Simulation summary

| Formula | Space group | Functional | Result | experimental value |
|---|---|---|---|---|
| C17H15CuNO4 | P-1 | HSE06 | calculated E_g^dir 3.34 eV | - |
| CsNpSiS4 | P-1 | HSE06 | calculated E_g^dir 3.19 eV | - |
| Rb2CaEuP2 | P-4m2 | r²SCAN+rVV10 | calculated E_g^dir 0.39 eV | - |
| SrCoCmO4 | I4mm | HSE06 | calculated E_g^dir 2.69 eV; calculated band-gap energy (incl. SOC) 2.32 eV | - |
| CsEu(BH4)3 | P21212 | r2SCAN | calculated E_g^dir 1.35 eV | - |
| LiC5H3O2N4·2H2O | P1 | HSE06 | calculated E_g^dir 4.46 eV; calculated band-gap energy (incl. SOC) 4.29 eV | - |
| RbPu2Br6 | P-31m | HSE06 | calculated E_g^dir 0.65 eV | - |
| arsenic(V) sulfide (As2S5) | C2/c | HSE06 | calculated E_g^dir 2.29 eV; calculated band-gap energy (incl. SOC) 2.18 eV | As2S5 (amorphous): optical gap 2.2 eV (optical absorption edge) |
| C8H8O14P2Sn4 | P21/c | HSE06 | calculated E_g^dir 3.70 eV; calculated band-gap energy (incl. SOC) 3.66 eV; calculated lowest direct energy gap with spin–orbit effects 3.70 eV | - |
| Yb(IO3)3·2H2O | P-1 | HSE06 | calculated E_g^dir 4.44 eV | - |
| CsSnAsBr6 | P312 | r²SCAN+rVV10 | calculated E_g^dir 2.53 eV; calculated band-gap energy (incl. SOC) 2.39 eV | - |
| Tl3Pu2SbSe6 | C2/m | HSE06 | calculated E_g^dir 1.33 eV | - |
| C12H2F8N2S4 | P21/c | HSE06 | calculated E_g^dir 3.80 eV; calculated band-gap energy (incl. SOC) 3.68 eV | - |
| Cs2RbMnH6 | I4/mmm | HSE06 | calculated E_g^dir 0.89 eV | - |
| Cs2NaAmF6 | Fm-3m | r2SCAN | calculated E_g^dir 0.85 eV; calculated band-gap energy (incl. SOC) 0.63 eV | - |
| C2H12BI3N2 | P21/m | HSE06 | calculated E_g^dir 1.78 eV; calculated band-gap energy (incl. SOC) 1.67 eV; calculated lowest direct energy gap with spin–orbit effects 1.67 eV | - |
| BiF4 | I4/mmm | HSE06 | calculated E_g^dir 2.80 eV; calculated band-gap energy (incl. SOC) 2.35 eV; calculated lowest direct energy gap with spin–orbit effects 2.81 eV | - |
| FrCuScF6 | Imma | HSE06 | calculated E_g^dir 4.66 eV; calculated band-gap energy (incl. SOC) 4.56 eV | - |
| Bi2FeTiO6 | P21/c | HSE06 | calculated E_g^dir 2.36 eV; calculated band-gap energy (incl. SOC) 2.01 eV | - |
| AlCrTiO6 | P42nm | HSE06 | calculated E_g^dir 1.05 eV | - |
| Ra3Te2Se | P-3m1 | HSE06 | calculated E_g^dir 2.82 eV; calculated band-gap energy (incl. SOC) 2.30 eV; calculated lowest direct energy gap with spin–orbit effects 2.49 eV | - |
| C15H9Br3N2O2 | P1 | r²SCAN+rVV10 | calculated E_g^dir 3.23 eV | - |
| Mn2Ti2O5Br2 | I4/mmm | HSE06 | calculated E_g^dir 3.12 eV | - |
| PbMgNiO4 | Imma | HSE06 | calculated E_g^dir 1.95 eV; calculated band-gap energy (incl. SOC) 1.97 eV | - |
| Ga2SeS2 | Imm2 | HSE06 | calculated E_g^dir 1.81 eV; calculated band-gap energy (incl. SOC) 1.66 eV | - |
| Ca2PuZrN4 | P2/m | HSE06 | calculated E_g^dir 1.53 eV | - |
| Fr2KAt3 | P-3m1 | HSE06 | calculated E_g^dir 3.75 eV; calculated band-gap energy (incl. SOC) 2.84 eV; calculated lowest direct energy gap with spin–orbit effects 2.84 eV | - |
| La(BF4)3 | P63/m | HSE06 | calculated E_g^dir 9.29 eV; calculated band-gap energy (incl. SOC) 9.20 eV | - |
| C11H9F3N2O3 | P-1 | HSE06 | calculated E_g^dir 3.71 eV; calculated band-gap energy (incl. SOC) 3.60 eV | - |
| KNa2LiH4 | Cmcm | r2SCAN | calculated E_g^dir 4.60 eV | - |
| Ba2AlUO6 | Fm-3m | HSE06 | calculated E_g^dir 4.18 eV | - |
| BiGaRuO6 | P42nm | r2SCAN | calculated E_g^dir 0.31 eV; calculated band-gap energy (incl. SOC) 0.27 eV | - |